First-principles data

## w-aluminum nitride, complex of a Zn-on-Al substitution and a Ca-on-Al substitution (Zn_Al–Ca_Al), charge +1, spin 3/2, about Cs symmetry, nucleus: Zn with 4 N at 1.97 to 2.07 Å, part of the defect, 3.96 Å from the atom with the most spin
PBEsol on HSE06 geometries results
remark: a state with opposed spins is lower; the ground state is unsure
⁶⁷Zn quadrupolar coupling constant CQ: 29.9 MHz
Voronoi atomic spin population ρ: 0.068 electrons

## wurtzite ZnO in P63mc, K on Zn's site, charge 0, spin 1/2, about Cs symmetry, nucleus: Zn with 4 O at 1.95 to 1.98 Å, 4.67 Å from the atom with the most spin, mean of 2 alike
r2SCAN on HSE06 geometries results
remark: the sign means little, as η is near 1
⁶⁷Zn quadrupolar coupling constant CQ: -3.86 MHz

## wurtzite gallium nitride, complex of a F interstitial and a Zn-on-Ga substitution (F_i–Zn_Ga), charge -1, spin 1/2, about Cs symmetry, nucleus: Zn with 3 N at 1.95 to 2.02 Å and 1 F at 1.96 Å, part of the defect, 2.91 Å from the atom with the most spin
r2SCAN on HSE06 geometries results
⁶⁷Zn quadrupolar coupling constant CQ: 50.3 MHz
Voronoi atomic spin population ρ: 0.003 electrons

## corundum (alumina), complex of a Zn-on-Al substitution and a C-on-Al substitution (Zn_Al–C_Al), charge +1, spin 1/2, about C1 symmetry, nucleus: Zn with 5 O at 1.93 to 2.14 Å, part of the defect, 1.94 Å from the atom with the most spin
HSE06 hybrid DFT results
⁶⁷Zn quadrupolar coupling constant CQ: 18.8 MHz
asymmetry of the EFG tensor: 0.85
Voronoi atomic spin population ρ: 0.017 electrons
atomic s spin population ρs (PAW sphere): -0.004 electrons
integrated p spin density inside the atomic PAW sphere: -0.004 electrons
Nd↑ − Nd↓ in the atom's PAW sphere: 0.024 electrons

## zinc-blende GaP in F-43m, Cd on Ga's site next to Zn on Ga's site, charge -1, spin 1/2, about Cs symmetry, nucleus: Zn with 4 P at 2.34 to 2.39 Å, part of the defect, 2.36 Å from the atom with the most spin
r2SCAN on HSE06 geometries results
⁶⁷Zn quadrupolar coupling constant CQ: 11.9 MHz
Voronoi atomic spin population ρ: 0.026 electrons

## beta-gallium oxide in #12, complex of a Zn-on-Ga substitution and a C-on-O substitution (Zn_Ga–C_O), charge 0, spin 1/2, on the Ga site with 4 O at a mean 1.84 Å and the O site with 3 Ga at a mean 1.87 Å, about C1 symmetry, nucleus: Zn with 3 O at 1.88 to 1.95 Å and 1 C at 2.15 Å, part of the defect, 2.15 Å from the atom with the most spin
DD-PBE0 on HSE06 geometries results
⁶⁷Zn quadrupolar coupling constant CQ: 31.0 MHz
Voronoi atomic spin population ρ: 0.105 electrons

## InGaZnO4 in P2/m, Ir on Ga's site, Ga and Zn ordered in rows, charge 0, spin 1, about Cs symmetry, nucleus: Zn with 4 O at 1.96 to 2.00 Å, 3.44 Å from the atom with the most spin, mean of 2 alike
PBEsol on HSE06 geometries results
⁶⁷Zn quadrupolar coupling constant CQ: 5.33 MHz
Voronoi atomic spin population ρ: 0.016 electrons

## cubic yttrium oxide in #206, Zn-on-Y substitution (Zn_Y), charge 0, spin 1/2, on the Y site with 6 O at a mean 2.28 Å, about C1 symmetry, nucleus: Zn with 4 O at 2.00 to 2.21 Å, part of the defect, 2.86 Å from the atom with the most spin
HSE06 hybrid DFT results
remark: a lower, rearranged state exists; the sign means little, as η is near 1
⁶⁷Zn quadrupolar coupling constant CQ: 7.63 MHz
asymmetry of the EFG tensor: 0.99

## c-silicon, complex of a Li interstitial and substitutional Zn (Li_i–Zn_Si), charge 0, spin 1/2, about C1 symmetry, nucleus: Zn with 4 Si at 2.31 to 2.50 Å and 1 Li at 2.38 Å, part of the defect, 2.5 Å from the atom with the most spin
r2SCAN on HSE06 geometries results
remark: probably depends on the cell's size
⁶⁷Zn quadrupolar coupling constant CQ: 25.9 MHz
Voronoi atomic spin population ρ: 0.071 electrons